Calculated properties

| compound | case | theory | remark | result |
|---|---|---|---|---|
| bare tetragonal SrTiO3(001), TiO2-ended | ordered monolayer of the amine C10H6F17N (R-NH2 → RNH2*, R = 1H,1H,2H,2H-perfluorodecyl) | BEEF-vdW on rev-vdW-DF2 geometries | not checked against measurements; a small difference, which magnifies errors | reaction energy per added molecule (on going from 1.65 to 2.20 per nm², negative if favourable) -1.9 eV; reaction energy per added molecule (on going from 2.20 to 3.30 per nm², negative if favourable) -1.4 eV |
| pristine Ni(111) | ordered monolayer of the alkyne C12H5F17 (R-C≡CH → RCC* + ½ H2, R = 1H,1H,2H,2H-perfluorodecyl) | rev-vdW-DF2 | not checked against measurements; a small difference, which magnifies errors | reaction energy per added molecule (on going from 2.40 to 2.75 per nm², negative if favourable) -3.0 eV; reaction energy per added molecule (on going from 2.75 to 3.21 per nm², negative if favourable) -2.6 eV |
| unfunctionalized AlN(101̄0) | ordered monolayer of the carboxylic acid C9H18O2 (R-COOH → RCOO* + H*, R = octyl, H* on a surface anion) | BEEF-vdW on rev-vdW-DF2 geometries | not checked against measurements; a small difference, which magnifies errors | reaction energy per added molecule (on going from 2.59 to 3.24 per nm², negative if favourable) -5.0 eV; reaction energy per added molecule (on going from 3.24 to 4.32 per nm², negative if favourable) -2.8 eV |
| bare rutile TiO2(110) | ordered monolayer of the thiol C6H5F9S (R-SH → RS* + H*, R = 1H,1H,2H,2H-perfluorohexyl, H* on a surface anion) | BEEF-vdW on rev-vdW-DF2 geometries | not checked against measurements; sensitive to the slab's thickness; a small difference, which magnifies errors | reaction energy per added molecule (on going from 2.09 to 2.61 per nm², negative if favourable) -0.6 eV |
| unfunctionalized RuAl(110) | ordered monolayer of the alcohol C12H26O (R-OH → RO* + ½ H2, R = dodecyl) | r²SCAN+rVV10 on rev-vdW-DF2 geometries | not checked against measurements; r2SCAN+rVV10's magnetism here may be an artefact; a small difference, which magnifies errors | reaction energy per added molecule (on going from 3.19 to 3.99 per nm², negative if favourable) -2.5 eV; reaction energy per added molecule (on going from 3.99 to 5.32 per nm², negative if favourable) -1.5 eV |
| pristine Nb(110) | ordered monolayer of the phosphonic acid C4H11O3P (R-PO(OH)2 → RPO3H* + ½ H2, R = butyl) | BEEF-vdW on rev-vdW-DF2 geometries | not checked against measurements; a small difference, which magnifies errors | reaction energy per added molecule (on going from 3.72 to 4.34 per nm², negative if favourable) -2.4 eV; reaction energy per added molecule (on going from 4.34 to 5.21 per nm², negative if favourable) -1.5 eV |
| unfunctionalized NiAl(110) | ordered monolayer of the sulfonic acid C4H10O3S (R-SO3H → RSO3* + ½ H2, R = butyl) | rev-vdW-DF2 | not checked against measurements; a small difference, which magnifies errors | reaction energy per added molecule (on going from 3.46 to 4.33 per nm², negative if favourable) -1.9 eV |
| bare Cu(100) | ordered monolayer of the phosphonic acid C11H26NO3P (R-PO(OH)2 → RPO3H* + ½ H2, R = 11-aminoundecyl) | rev-vdW-DF2 | not checked against measurements; a small difference, which magnifies errors; at one density or more, a proton has passed between the heads, so the equation gives their average form | reaction energy per added molecule (on going from 4.51 to 5.26 per nm², negative if favourable) -2.5 eV |
| unfunctionalized RuO₂(110) | ordered monolayer of the sulfonic acid C12H26O3S (R-SO3H → RSO3* + H*, R = dodecyl, H* on a surface anion) | BEEF-vdW on rev-vdW-DF2 geometries | not checked against measurements; r2SCAN+rVV10's magnetism here may be an artefact; a small difference, which magnifies errors; at one density or more, not every molecule is bonded to the surface; at one density or more, protons moved, so the layer isn't quite the equation's product; at one density or more, without spin, though the layer may be magnetic | reaction energy per added molecule (on going from 3.40 to 5.10 per nm², negative if favourable) -1.2 eV |
| hydroxylated (0001) surface of α-Al₂O₃ with a bridging OH coverage of 15.3 per nm² | ordered monolayer of the aminosilane C15H35NOSi (O-H* + R-SiMe2(NMe2) → O-SiMe2R* + HNMe2, R = 11-hydroxyundecyl) | optB88-vdW on rev-vdW-DF2 geometries | not checked against measurements; a small difference, which magnifies errors | reaction energy per added molecule (on going from 2.04 to 2.56 per nm², negative if favourable) -1.5 eV; reaction energy per added molecule (on going from 2.56 to 3.41 per nm², negative if favourable) 1.9 eV |
| bare wurtzite ZnO(10-10) | ordered monolayer of the carboxylic acid C12H22O2 (R-COOH → RCOO* + H*, R = undec-10-enyl, H* on a surface anion) | optB88-vdW on rev-vdW-DF2 geometries | not checked against measurements; a small difference, which magnifies errors | reaction energy per added molecule (on going from 2.98 to 3.98 per nm², negative if favourable) -2.6 eV; reaction energy per added molecule (on going from 3.98 to 4.47 per nm², negative if favourable) -2.5 eV |
| unfunctionalized TiN(100) | ordered monolayer of the carboxylic acid C12H24O3 (R-COOH → RCOO* + ½ H2, R = 11-hydroxyundecyl) | BEEF-vdW on rev-vdW-DF2 geometries | not checked against measurements; a small difference, which magnifies errors | reaction energy per added molecule (on going from 3.20 to 3.74 per nm², negative if favourable) -3.2 eV; reaction energy per added molecule (on going from 3.74 to 4.48 per nm², negative if favourable) -3.1 eV |
| pristine Al(111) | ordered monolayer of the phosphonic acid C11H23O3P (R-PO(OH)2 → RPO3H* + ½ H2, R = undec-10-enyl) | optB88-vdW on rev-vdW-DF2 geometries | not checked against measurements; a thicker slab binds a little more weakly; a small difference, which magnifies errors | reaction energy per added molecule (on going from 3.63 to 4.15 per nm², negative if favourable) -3.5 eV; reaction energy per added molecule (on going from 4.15 to 4.84 per nm², negative if favourable) -3.6 eV |
| clean h-La₂O₃(0001) surface | ordered monolayer of the sulfonic acid C8H18O3S (R-SO3H → RSO3* + H*, R = octyl, H* on a surface anion) | optB88-vdW on rev-vdW-DF2 geometries | not checked against measurements; a small difference, which magnifies errors; at one density or more, includes a rearrangement of the surface | reaction energy per added molecule (on going from 2.99 to 3.74 per nm², negative if favourable) -3.6 eV; reaction energy per added molecule (on going from 3.74 to 4.99 per nm², negative if favourable) -0.6 eV |
| adsorbate-free monoclinic ZrO₂(001) surface | ordered monolayer of the phosphonic acid C6H7O3P (R-PO(OH)2 → RPO3H* + H*, R = phenyl, H* on a surface anion) | BEEF-vdW on rev-vdW-DF2 geometries | not checked against measurements; the surface may rebuild to a lower form; a small difference, which magnifies errors; at one density or more, includes a rearrangement of the surface; at one density or more, protons moved, so the layer isn't quite the equation's product | reaction energy per added molecule (on going from 2.48 to 3.73 per nm², negative if favourable) -2.0 eV |
| pristine Pt(111) | ordered monolayer of the amine C12H27N (R-NH2 → RNH2*, R = dodecyl) | r²SCAN+rVV10 on rev-vdW-DF2 geometries | not checked against measurements; a small difference, which magnifies errors | reaction energy per added molecule (on going from 3.75 to 4.28 per nm², negative if favourable) -1.0 eV; reaction energy per added molecule (on going from 4.28 to 5.00 per nm², negative if favourable) -1.5 eV |
| bare MgO(100) | ordered monolayer of the sulfonic acid C8H18O3S (R-SO3H → RSO3* + H*, R = octyl, H* on a surface anion) | optB88-vdW on rev-vdW-DF2 geometries | not checked against measurements; a small difference, which magnifies errors | reaction energy per added molecule (on going from 3.25 to 3.79 per nm², negative if favourable) -0.9 eV; reaction energy per added molecule (on going from 3.79 to 4.55 per nm², negative if favourable) -4.3 eV |
| bare rutile SnO₂(110) | ordered monolayer of the alcohol C10H5F17O (R-OH → RO* + H*, R = 1H,1H,2H,2H-perfluorodecyl, H* on a surface anion) | r²SCAN+rVV10 on rev-vdW-DF2 geometries | not checked against measurements; sensitive to the slab's thickness; a small difference, which magnifies errors | reaction energy per added molecule (on going from 1.86 to 2.33 per nm², negative if favourable) -2.0 eV; reaction energy per added molecule (on going from 2.33 to 3.11 per nm², negative if favourable) -2.5 eV |
| pristine Ir(111) | ordered monolayer of the thiol C12H10S (R-SH → RS* + ½ H2, R = biphenyl-4-yl) | BEEF-vdW on rev-vdW-DF2 geometries | not checked against measurements; a thicker slab probably binds a little more strongly; a small difference, which magnifies errors | reaction energy per added molecule (on going from 3.93 to 4.49 per nm², negative if favourable) 1.0 eV; reaction energy per added molecule (on going from 4.49 to 5.24 per nm², negative if favourable) 0.5 eV |
| 4H-SiC(0001) surface with 1 ML OH (one per outermost Si atom) | ordered monolayer of the aminosilane C16H37NSi (O-H* + R-SiMe2(NMe2) → O-SiMe2R* + HNMe2, R = dodecyl) | r²SCAN+rVV10 on rev-vdW-DF2 geometries | not checked against measurements; on the hexagonally stacked one of this polytype's two terraces; a small difference, which magnifies errors; at one density or more, the reference surface relaxed to a lower form | reaction energy per added molecule (on going from 2.44 to 3.05 per nm², negative if favourable) -0.7 eV |
| pristine Re(0001) | ordered monolayer of the phosphonic acid C8H19O3P (R-PO(OH)2 → RPO3H* + ½ H2, R = octyl) | r²SCAN+rVV10 on rev-vdW-DF2 geometries | not checked against measurements; a small difference, which magnifies errors | reaction energy per added molecule (on going from 3.81 to 4.36 per nm², negative if favourable) -3.6 eV; reaction energy per added molecule (on going from 4.36 to 5.08 per nm², negative if favourable) -3.4 eV |